## Mg3CdTe4 (space group P-43m), Sb on Te's site, an ordered alloy
DD-RSH-CAM results
remark: this method missed its lab check on levels
photoluminescence linewidth at 300 K for recombination of a conduction-band electron with the defect in charge state 0: 0.37 eV

## adsorbate-free Cu(100), C atom (bonded to H, O and 2 C) of intact adsorbed iPrOH, surface concentration Γ = 0.99 nm⁻²
RPBE ΔSCF on r2SCAN+rVV10 geometries results
remark: not checked against measurements
core-level C 1s binding-energy shift (relative to C bonded to H, O and 2 C in gaseous iPrOH, after adding the adsorbate-free surface's work function): -0.99 eV

## amorphous indium zinc oxide with an atomic In:Zn ratio of 1:2, O atom (bonded to 2 In and 2 Zn; 3.02 Å from the defect) at an O vacancy (charge 0; the missing O was bonded to 2 In and 2 Zn; nearest metals In at 1.7 Å, Zn at 2.1 Å, Zn at 2.4 Å, In at 2.6 Å and Zn at 3.2 Å)
HSE06 on r2SCAN geometries results
remark: such values missed their lab check; a learned potential made the glass; it may ionize in a larger cell; the sign means little, as η is near 1
¹⁷O quadrupole coupling C_Q (eQV_zz/h): -2.45 MHz

## bare Rh(111), band of the symmetric C-H stretch of CH3 bonded to O (one mode per cell) at the reacting site before the step OMe* → O* + CH3* (earlier: OMe is adsorbed alone), 1.0 nm² cell
r2SCAN+rVV10 results
remark: such values missed their lab check in r2SCAN+rVV10
harmonic frequency: 2998 cm-1
anharmonic frequency (Morse estimate): 2866 cm-1
harmonic frequency with H replaced by D: 2143 cm-1

## layered hexagonal (held flat) AlN with Ca on 8.33% of the cation sites and Zr on 8.33% of the cation sites, clamped to the wurtzite phase's (0001) plane at 0% biaxial strain, one quasi-random Al40Ca4Zr4N48 cell
DFT-r2SCAN results
remark: not checked against measurements
a: 3.211 Å
c-axis lattice constant: 4.580 Å

## gas-phase protolysis Ru(CH2CHCH2)2(cod) + HI → Ru(CH2CHCH2)(cod)I + CH3CHCH2, cod: 1,5-cyclooctadiene
PW6B95-D3(BJ)//ωB97X-D3(BJ) results
remark: the same calculation in ωB97M-V missed its lab check on activation energies
ΔHTS (298 K, singlet, step 2 of 2, vs. separated reactants): 19.2 kJ mol⁻¹

## GeSi3 (space group P-4m2), Ir-for-Si substitution (IrSi), ordered alloy, 1c site with 4 Si nearest neighbors at an average distance of 2.36 Å
DD-RSH-CAM results
remark: spin-orbit coupling matters here, and is left out; less sure for a partly filled d or f shell; a charge may not be stable; this method missed its lab check
charge-state transition level (1-/0) under the CBM: 0.18 eV

## amorphous indium gallium oxide with an atomic In:Ga ratio of 1:2, In atom (with a share of the trapped electrons; neighbours O at 2.20, 2.26, 2.35, 2.48 and 2.64 Å; nearest metal In at 3.08 Å; 2.53 Å from the defect) at interstitial H (charge -1; as a hydroxyl; nearest metals Ga at 2.3 Å, Ga at 2.5 Å, In at 2.5 Å, Ga at 2.9 Å and In at 3.0 Å)
DFT-r2SCAN results
remark: a learned potential made the glass; metals trap two of the electrons, and in HSE06 such forms are almost never as stable as charge +1; includes a lasting rearrangement of the glass
change in atomic-sphere s occupancy Δns (same atom, with the defect minus without): 0.24

## an extra V atom in amorphous TaB2, relaxed from the largest voids, mean over sites
RPBE on r2SCAN geometries results
remark: not checked against measurements; a learned potential made the glass
solution energy with bulk vanadium as the reference state: -0.69 eV

## GaAl3P4 (space group P-43m), Ru on Ga's site, an ordered alloy
r2SCAN with HSE06 band edges results
remark: a charge may not be stable
minimum stable charge state: -2 e

## amorphous 5:1:3 indium-gallium-zinc oxide, In atom (with a share of the trapped electrons; neighbours O at 2.14, 2.21, 2.25, 2.35 and 2.48 Å; nearest metal In at 2.84 Å; 2.5 Å from the defect) at interstitial H (charge -1; as a hydroxyl; nearest metals In at 2.5 Å, In at 2.5 Å, Zn at 2.5 Å, In at 2.6 Å and In at 2.7 Å)
r2SCAN ΔSCF results
remark: not checked against measurements; a learned potential made the glass; it may ionize in a larger cell; metals trap two of the electrons, and in HSE06 such forms are almost never as stable as charge +1; includes a lasting rearrangement of the glass; without the cell's charged background, about 0.2 eV higher per unit of positive charge
In 3d core-level shift (CLS) from the mean In binding energy in the pristine film: -0.67 eV

## amorphous indium gallium oxide with an atomic In:Ga ratio of 1:5, O atom (bonded to 1 In and 2 Ga; 3.38 Å from the defect) at interstitial H (charge -1; as H on metal; nearest metals In at 1.8 Å, Ga at 2.5 Å, Ga at 2.7 Å, Ga at 2.9 Å and Ga at 3.0 Å)
HSE06 on r2SCAN geometries results
remark: such values missed their lab check; a learned potential made the glass; usually not the lowest form at this charge
¹⁷O quadrupole coupling C_Q (eQV_zz/h): 5.46 MHz

## amorphous indium zinc oxide with an atomic In:Zn ratio of 2:1, In atom (bonded to 6 O; 3.75 Å from the defect) at an O vacancy (charge +2; the missing O was bonded to 3 In; nearest metals In at 2.3 Å, In at 2.7 Å, In at 2.8 Å, Zn at 2.9 Å and Zn at 3.0 Å)
LAK on r2SCAN geometries results
remark: such values missed their lab check, which had only other elements; a learned potential made the glass; includes a lasting rearrangement of the glass
¹¹⁵In NMR quadrupolar coupling parameter C_Q: 153 MHz

## wurtzite GaN (space group P63mc), Sr on Ga's site, charge +1, spin 1, about Cs symmetry, nucleus: Ga with 4 N at 1.91 to 1.99 Å, 1.99 Å from the atom with the most spin, mean of 2 alike
DFT-HSE06 results
CQ(⁶⁹Ga): 26.4 MHz
η: 0.64
N↑ − N↓ in the atom's Voronoi cell: -0.005 electrons
s-orbital spin population in the atom's PAW sphere: -0.004 electrons
PAW-sphere p spin population of the atom: -0.011 electrons
d contribution to the site's PAW-sphere spin magnetisation: 0.008 electrons

## interstitial H near the Al2O3/In0.5Ga0.5As(110) interface, 6.0 Å into the amorphous Al2O3 from interface 2, the lower (110) face of In0.5Ga0.5As against Al2O3, bonded to 1 O at charge +1, bonded to 2 Al at charge -1
TASK results
remark: one site in one model; includes a wider rearrangement of the stack; its depth differs with its charge; the same calculation in HSE06 missed its lab check
defect transition level (+1/-1) above EV of In0.5Ga0.5As: 0.03 eV

## amorphous gallium zinc oxide with an atomic Ga:Zn ratio of 1:2, O atom (neighbours Ga at 1.84 Å (which has 4 O), Zn at 1.89 Å (4 O), Zn at 1.92 Å (4 O); H at 2.26 Å; 2.26 Å from the defect) at interstitial H (charge -1; as H on metal; nearest metals Ga at 1.5 Å, Ga at 2.6 Å, Zn at 2.9 Å, Zn at 3.0 Å and Ga at 3.1 Å)
DFT-r2SCAN results
remark: not checked against measurements; a learned potential made the glass; usually not the lowest form at this charge; includes a lasting rearrangement of the glass; without the cell's charged background, about 0.2 eV higher per unit of positive charge; with the core hole its sign may differ
initial-state O 1s core-level binding energy shift relative to the O average in the defect-free film: -0.55 eV
initial-state ΔBE(O 1s) vs. the same atom without the defect: -1.78 eV